NbTaY3La3O14 [P1], (001) in-plane biaxial strain of +1.6% | DFT-PBEsol (remark: doubtful) | average electron effective mass 1.67 m0
AlBN2 [Cm], +3% axial strain in the [010] direction | DFT-PBEsol | average electron effective mass 0.77 m0
Sr2H3I [P-3m1], -1% uniaxial strain along [1-100] | DFT (LDA) (remark: doubtful) | average electron effective mass 0.62 m0
Zn5Mg2O7 [Cm], (001) in-plane biaxial strain of +1.2% | DFT-PBEsol | average electron effective mass 0.20 m0
PtNa2O2 [Immm], (001) in-plane biaxial strain of +1.2% | TPSS | average electron effective mass 0.90 m0
Ge3Si3N8 [Imm2], +2.25% shear strain between [001] and [010] | PBE+D3 | average electron effective mass 0.36 m0
Pb2SSe [Fd-3m] | DFT-PBEsol | average electron effective mass 0.13 m0
TiSi4C5 [R3m] | DFT-PBE | average electron effective mass 1.03 m0
Mg6SeSTe4 [C222] | PBE+D3(BJ) | average electron effective mass 0.21 m0
SiO2 [C2] | r²SCAN+D4 | average electron effective mass 0.58 m0 [lab value: SiO2 (amorphous): electron mass = 0.5 m_e (film, tunnelling effective mass, thermally grown thin oxide, Fowler-Nordheim tunnelling)]
HfSi2O6 [C222], +2% uniaxial strain along [010], other dimensions held | DFT-PBE | average electron effective mass 0.61 m0
Zn2CdMgSe4 [P3m1] | DFT (LDA) | average electron effective mass 0.10 m0
FeBi2LaO6 [R3], pressure: 10 GPa | DFT (r2SCAN) (remark: doubtful) | average electron effective mass 4.04 m0
AsSb3STe5 [R3m] | PBE+D3(BJ) (remark: doubtful) | average electron effective mass 0.23 m0
Hf2SrBaO6 [Imm2] | DFT (r2SCAN) | average electron effective mass 0.59 m0
In2GaAlAs2P2 [Pmm2], +4.5% shear strain between [100] and [010] | DFT (r2SCAN) | average electron effective mass 0.11 m0